Simulation summary

Calculations on Na4TeO5 (P-1) with GGA-PBEsol (remark: doubtful: it includes the strain energy of another functional's geometry) yield a formation energy from the elements of -1.60 eV atom⁻¹.

Calculations on a (110) slab of zinc blende CuCl (F-43m, cubic) (7.5 Å film) with GGA-PBEsol yield a calculated E_g (direct) of 1.504 eV. In the lab, bulk CuCl (sphalerite, F-43m) shows a band gap of 3.4 eV (4.2 K, direct).

Calculations on a (001) slab of rutile VO2 (P4_2/mnm, tetragonal) (4.3 Å film) with GGA-PBE yield a ⟨d_NN⟩ of 1.808 Å, a film thickness measured between the outermost atomic centers of 2.756 Å and a min. internuclear distance of 1.797 Å.

Calculations on Ti2GeO6 (C2) with MACE-MPA-0 (machine-learned potential) yield a Voigt–Reuss–Hill shear modulus of 17.02 GPa, a Young's modulus (Voigt–Reuss–Hill average) of 39.47 GPa, a highest Γ-point phonon frequency of the simulation cell of 882.3 cm-1, an energy relative to the composition-weighted average of GeO2 and TiO2 in their P3121 forms of -7.791 meV atom⁻¹, a ν_H of 0.160 and a polycrystalline longitudinal sound velocity of 3.958 km/s.

Calculations on the (100) surface of D022 TaPd3 (I4/mmm) (7.9 Å film) with DFT-LDA yield a D(E) averaged from about 0.2 eV below to about 0.2 eV above E_F of 0.845 states/eV per atom.

Calculations on a neutral Ru vacancy in Ru (Fm-3m) (27-atom cell, from the pure elements) with GGA-PBEsol yield an E_f of 2.78 eV.

With GGA-PBE, we obtain for ordered Ta1.5Nb0.5CrN3 (P3, trigonal) (remark: doubtful) a largest single-site spin moment (m_max) of 1.708 μ_B.

Calculations on the (001) surface of CsI3 (Pnma) (15.1 Å film) with r2SCAN meta-GGA yield a CBM depth below vacuum of 4.04 eV.

With GGA-PBEsol, we obtain for the neutral Ni self-interstitial in IrPtNi2Si4 (Pm, monoclinic) (32-atom cell) a D(E) averaged from about 0.4 eV below to about 0.4 eV above E_F of 0.262 states/eV per atom.

Calculations on a neutral vacancy on the O sublattice (site 6 of 8) in Mg3In2SiO8 (P1, triclinic) (28-atom cell, from the pure elements) with AM05 (remark: doubtful: it includes the strain energy of another functional's geometry) yield an E_f of 4.96 eV.

Calculations on a neutral vacancy on the Sr sublattice (next to 6 Te) in Sr3SeTe2 (P-6m2, hexagonal) (24-atom cell) with HSE03 yield a calculated width of the largest electronic gap close to E_F of 2.197 eV, a calculated occupied-unoccupied gap of 0.000 eV, a net μ_spin per cell of 2 μ_B and a largest single-site spin moment (m_max) of 0.182 μ_B.

Calculations on Cl substituting for Se in 2H-WSe2 (P63/mmc) (under -0.5% of biaxial strain in the (0001) plane, 1 in 16) with HSE06 hybrid DFT (remark: doubtful) yield a net μ_spin per cell of 0.500 μ_B and a largest single-site spin moment (m_max) of 0.079 μ_B.